Simulation summary

AlPdO2 in R-3m, #166 by PBE -> volume 10.7 Å³ per atom
ScCN2F in C2/m, #12 by HSE06 -> volume 14.7 Å³ per atom